First-principles data

Task: estimate the RPBE//r²SCAN+rVV10 result for the ligand transfer F* + BCl3 → Cl* + BFCl2, which hands Cl to a top Sn atom (originally bonded to 5 O and 1 F) on fluorinated (110) surface of rutile SnO2 bearing 9.3 F atoms per nm² (cell area 1.29 nm²) (remark: r2SCAN+rVV10 missed its lab check on barriers; its electronic state is in doubt; sensitive to the slab's thickness).
Answer: energy barrier from the adsorbed state 0.98 eV, energy of the transition state relative to the isolated reactants 1.22 eV, reverse activation energy from the adsorbed products 1.70 eV and overall energy barrier, desorption included (largest energy rise from any state to any later state) 1.22 eV

Q: What does rev-vdW-DF2 give for Rh(C2H5)(CO)2(a) → Rh(C2H4)(CO)2(a) + H(a) on the Rh(111) facet (remark: this method puts whole depositions too far uphill)?
A: The reaction energy with each species adsorbed separately is -0.42 eV.

Task: estimate the DFT-r2SCAN result for a Ga atom (bonded to 5 O; 3.90 Å from the defect) at an O vacancy (charge 0; the missing O was bonded to 2 Ga and 2 Zn; nearest metals Ga at 1.5 Å, Ga at 1.7 Å, Zn at 2.5 Å, Zn at 2.6 Å and Ga at 3.3 Å) in amorphous Ga-Zn oxide (Ga:Zn = 5:1) (remark: not checked against measurements; a learned potential made the glass; with the core hole its sign may differ).
Answer: ΔEB(Ga 1s, initial state) with respect to the pristine-film Ga average -0.19 eV and initial-state gallium 1s core-electron binding energy minus that of the same atom without the defect 0.04 eV

Task: estimate the r²SCAN+rVV10 result for wurtzite ZnO alloyed with Mg at 16.7% of the cation sites ((0001) film, +2% biaxial strain, one Zn40Mg8O48 SQS) (remark: the same calculation in HSE06 missed its lab check).
Answer: theoretical energy band gap (counting any defect levels) 1.6 eV

Task: estimate the transition-state theory on rev-vdW-DF2//r²SCAN+rVV10 result for tetrakis(dimethylamido)molybdenum adsorbed on a full inhibitor layer of acetylacetone (enol) (bound by Hacac → C5H7O2* + ½ H2; 3.3 per nm²), less one molecule per cell, on clean Mo(110) surface (1.54 nm² surface unit cell, gas-phase pressure of 10 Pa) (remark: not checked against measurements; with estimated vibrations).
Answer: log10 θeq of the intact molecule at 250 °C, neglecting reactions -7.6

Task: estimate the PBEsol + transition-state theory with r²SCAN vibrations result for tetragonal Ru2Al3 [I4/mmm] (stoichiometric composition) (remark: the same calculation in r2SCAN missed its lab check on diffusion in compounds; a lower path may exist; uses lower magnetic states in which it wasn't relaxed).
Answer: activation energy for net-transport (non-tracer) diffusion of Ru along the c axis at 300 °C 6.06 eV, lg D of Ru parallel to c at 100 °C, mass-transport diffusivity rather than tracer diffusivity, D in cm² s⁻¹ -80.0, lg D of Ru parallel to c at 300 °C, mass-transport diffusivity rather than tracer diffusivity, D in cm² s⁻¹ -51.6 and lg D of Ru parallel to c at 400 °C, mass-transport diffusivity rather than tracer diffusivity, D in cm² s⁻¹ -43.6

Q: What does r²SCAN with a full core hole give for an O atom (neighbours In at 2.19 Å (which has 6 O), In at 2.20 Å (5 O), In at 2.25 Å (6 O)) in amorphous In-Ga-Zn oxide (In:Ga:Zn = 10:1:1) (defect-free, quenched sample 4, 1 eV broadening, energy scale calibrated to ZnO's measured peak) (remark: such values missed their lab check; a learned potential made the glass)?
A: The O K-edge absorption threshold (taken at a cross-section of 0.25 Mb) is 531.06 eV, the center of gravity of the O K-edge absorption from 528 to 548 eV is 537.91 eV, the O K-edge XAS peak position (1st of 2 peaks) is 532.8 eV and the O K-edge NEXAFS peak energy (2nd peak out of 2) is 536.1 eV.

Task: estimate the PBE0-D3(BJ)//ωB97X-D3(BJ) result for the gas-phase dissociative electron attachment e⁻ + nacnac → CH3NC(CH3)CHC(CH3)NCH2⁻ + H (parent molecule: the neutral radical of the N,N'-dimethyl-2,4-pentanediiminato ligand) (remark: not checked against measurements).
Answer: thermochemical reaction threshold ΔE(0 K) 1.52 eV

Q: What does LAK on r²SCAN geometries give for an O atom (bonded to 3 In and 1 Ga; 2.49 Å from the defect) at an O vacancy holding one H (charge -1; as H on metal; the missing O was bonded to 2 In and 2 Ga; nearest metals Ga at 2.0 Å, In at 2.1 Å, In at 2.2 Å, Ga at 2.2 Å and In at 3.5 Å) in amorphous InGaZnO_x (In/Ga/Zn molar ratio 3/2/1) (remark: such values missed their lab check; a learned potential made the glass; metals trap two of the electrons, and in HSE06 such forms are almost never as stable as charge +1)?
A: The electric quadrupole coupling constant C_Q of the O-17 nucleus is -3.32 MHz.

Q: What does HSE06 ΔSCF on r²SCAN+rVV10 geometries give for a surface Al atom (bonded to H and 3 O; 0.5 Å above the adsorbate-free surface's top heavy atom) beside reacted Si2H6 (split into H5Si2 (on O) and H (on Al)) on clean α-Al2O3(0001) surface (adsorbed at a surface density of 0.73 × 10¹⁴ per cm²) (remark: its lab check passed, but had no case like this; its calibration, in a metal, may not carry over; other products may be lower)?
A: The Al 2p3/2 binding energy (referenced to the vacuum level of the adsorbate-free surface, calibrated to one measured line) is 78.40 eV.

Task: estimate the r²SCAN ΔSCF on r²SCAN+rVV10 geometries result for a Si atom (bonded to 2 H and 2 I) of intact adsorbed SiH2I2 on unpassivated silicon (100) in the p(2×2) tilted-dimer structure (adsorbed at a surface density of 0.85 × 10¹⁴ per cm²) (remark: not checked against measurements; at best metastable, as a reacted form is lower).
Answer: initial-state contribution to the Si 2p3/2 core-level shift relative to Si bonded to 2 H and 2 I in gas-phase SiH2I2 0.87 eV

Task: estimate the optB88-vdW//rev-vdW-DF2 result for the reaction Ru(C6H6)(chd)* → Ru(cyclo[CCHCHCHCHCH])(chd)* + H* on Ru(0001) precovered with 7.5 NH per nm² (1.59 nm² cell, chd: 1,3-cyclohexadiene) (remark: the same calculation in rev-vdW-DF2 missed its lab check on clean surfaces' barriers).
Answer: Ea from the adsorbed reactant 1.03 eV and transition-state energy relative to the gas-phase reactant -0.02 eV

Task: estimate the rev-vdW-DF2 result for N at a subsurface interstitial site of Pt(111) (N in its lowest-energy position at depths up to 2.15 Å, 2.1 atoms nm⁻²).
Answer: height of N relative to the top atomic plane of the clean surface -0.26 Å, shortest N–Pt distance 1.92 Å and QTAIM charge of N -0.64 e

Q: What does r²SCAN+rVV10 give for the reaction HfCl4 → HfCl3* + Cl* at a full inhibitor layer of acetylacetone (enol) (bound by Hacac → C5H7O2* + ½ H2; 3.4 per nm²), less one molecule per cell, on pristine (100) surface of TiN (supercell area of 1.78 nm²) (remark: not checked against measurements)?
A: The energy change of reaction from isolated reactants to adsorbed products is -3.05 eV.

Q: What does harmonic transition-state theory on RPBE//rev-vdW-DF2 give for MoI4* + SiI3* → MoI3* + SiI4* on Mo3Si(110) (Si termination) (remark: close to its periodic image, so may depend on the cell's size)?
A: The log10 k_fwd (s⁻¹ per site, unit coverages) at 200 °C is -0.7, the log10 k_fwd (s⁻¹ per site, unit coverages) at 300 °C is 1.7, the log10 k_fwd (s⁻¹ per site, unit coverages) at 400 °C is 3.3 and the log10 kb (s⁻¹ per site, unit coverages) at 300 °C is 0.1.

Q: What does ωB97M-V/SMD//B3LYP-D4 with no outer waters give for the aqueous equilibrium [SiF2(OH)2] + HF ⇌ [SiF3(OH)(H2O)] (remark: not checked against measurements, and ωB97M-V/SMD's mean absolute error on binding constants is 8.1 log units)?
A: The log10(Keq) at T = 25 °C is 1.3 and the ΔG°_rxn(25 °C) is -7.2 kJ/mol.